Sr$_{3}$V$_{2}$O$_{6}$ (space group No. 2)
functional: r2SCAN+U
elastic constant (C45): 21.3 GPa
elastic constant (C46): 19.5 GPa
elastic constant (C56): 18.9 GPa

TiFeGa (space group No. 189)
functional: r2SCAN
largest spin moment within a sphere: 2.46 μB

RuCs₂Cl₄F₂ (space group #139)
functional: r2SCAN+rVV10
quadrupole coupling size (Ru): 183 MHz
highest NQR line (Ru): 54.8 MHz
field gradient Vzz (Cl): 17.6 ×10²¹ V/m²
field gradient's asymmetry (Cl): 0.36
quadrupole coupling size (Cl): 34.8 MHz
highest NQR line (Cl): 17.8 MHz

C10H8AgN2O10V4 (space group P-1)
functional: r2SCAN+rVV10
electrons per atom (filled shells, O 2p): 4.7
band centre from the Fermi level (filled shells, O 2p): -4.54 eV
electrons per atom (filled shells, N 2p): 3.4
band centre from the Fermi level (filled shells, N 2p): -5.72 eV
electrons per atom (filled shells, H 1s): 0.7
band centre from the Fermi level (filled shells, H 1s): -6.98 eV

ordered CeSn$_{0.75}$Si$_{0.25}$ (space group No. 6)
functional: r2SCAN
formation energy: -0.75 eV per atom

Li$_{2}$GdIO$_{6}$ (space group No. 148)
functional: r2SCAN
elastic constant (C11): 199 GPa
elastic constant (C12): 53.0 GPa
elastic constant (C13): 79.5 GPa
elastic constant (C33): 189 GPa
elastic constant (C44): 72.2 GPa
elastic constant (C14): -21.8 GPa

Nb$_{2}$Ge (space group No. 139)
functional: r2SCAN
resistivity times mean free path along worst axis: 19.2 ×10⁻¹⁶ Ω m²

La2IrAgAl (space group P21/m)
functional: r2SCAN
width of hyperbolic range: 0.00 eV
mean interband ε2 from 800 to 2500 nm: 42

PaI$_{2}$Br (space group No. 44)
functional: r2SCAN+rVV10
sizes of spin moments (with spin-orbit coupling, Pa): 1.45 μB

Pd$_{4}$CuInP (space group No. 123)
functional: r2SCAN
colour CIELAB (L*): 81
colour CIELAB (a*): -5
colour CIELAB (b*): 4
colour CIELAB (C*): 6

Fe5B2 (space group Cmmm)
functional: r2SCAN
magnetisation: 2.09 T
spin polarisation at Fermi level: 9 %

CaCN$_{2}$ (space group No. 14)
functional: r2SCAN shifted to the HSE06 gap
onset of direct absorption at 1 per μm: 5.46 eV
calculated onset above band gap: 0.06 eV
onset of direct absorption at 10 per μm: 5.70 eV
direct absorption at 589 nm: 0.00 per μm
efficiency of an ideal solar cell 0.5 μm thick by direct absorption: 0.0 %

Hf$_{5}$In$_{3}$ (space group No. 123)
functional: r2SCAN
remark: metallic, and in good metals electrons carry most of the heat
bulk over shear modulus: 2.10
longitudinal sound speed: 3.75 km/s
transverse sound speed: 2.03 km/s
mean sound speed: 2.26 km/s
Debye temperature: 241 K
minimum lattice thermal conductivity: 0.56 W/(m K)

CaNiGe$_{2}$ (space group No. 63)
functional: r2SCAN
elastic constant (C11): 126 GPa
elastic constant (C12): 57.5 GPa
elastic constant (C13): 35.3 GPa
elastic constant (C22): 153 GPa
elastic constant (C23): 81.8 GPa
elastic constant (C33): 155 GPa

RbBa$_{2}$V$_{2}$F$_{11}$ (space group No. 139)
functional: HSE06
sizes of the largest moments within atomic spheres (V): 1.52 μB

PdAg2F (space group P4/mmm)
functional: r2SCAN
colour CIELAB (L*): 72
colour CIELAB (a*): -3
colour CIELAB (b*): 7
colour CIELAB (C*): 7

Ta$_{2}$Rh$_{3}$Pt$_{4}$ (space group No. 12)
functional: r2SCAN
elastic constant (C44): 150 GPa
elastic constant (C55): 115 GPa
elastic constant (C66): 155 GPa
elastic constant (C15): 33.0 GPa
elastic constant (C25): -0.5 GPa
elastic constant (C35): -40.8 GPa

K$_{4}$LaPu$_{3}$O$_{12}$ (space group No. 12)
functional: r2SCAN+U
nearest neighbours (Pu–O): 1.94 Å
nearest neighbours (La–O): 2.35 Å
nearest neighbours (K–O): 2.86 Å

Pb(OH)Cl (space group No. 62)
functional: r2SCAN
field gradient Vzz (H): 4.34 ×10²¹ V/m²
field gradient's asymmetry (H): 0.01
quadrupole coupling size (H): 0.300 MHz
highest NQR line (H): 0.225 MHz
field gradient Vzz (Cl): 2.31 ×10²¹ V/m²
field gradient's asymmetry (Cl): 0.45

antiperovskite Mg$_{3}$PN
functional: r2SCAN
electrons per atom (filled shells, P 3p): 5.0
band centre from the valence band top (filled shells, P 3p): -1.99 eV
electrons per atom (filled shells, N 2p): 5.1
band centre from the valence band top (filled shells, N 2p): -2.99 eV

Ag$_{2}$ZrTeO$_{6}$ (space group No. 225)
functional: r2SCAN
energy above hull: 36 meV/atom
cohesive energy: 4.64 eV/atom
density: 6.98 g/cm³
formation energy with spin-orbit coupling: -1.553 eV/atom

ScTaRu$_{2}$ (space group No. 225)
functional: r2SCAN
mean Bader basin volume (Sc): 9.3 Å³
mean Bader basin volume (Ta): 14.4 Å³
mean Bader basin volume (Ru): 19.9 Å³

TiCu$_{4}$Ag (space group No. 216)
functional: r2SCAN
elastic constant (C11): 231 GPa
elastic constant (C12): 114 GPa
elastic constant (C44): 76.1 GPa

Y$_{6}$Co$_{2}$Sn (space group No. 71)
functional: r2SCAN
net magnetic moment: 0.02 μB per atom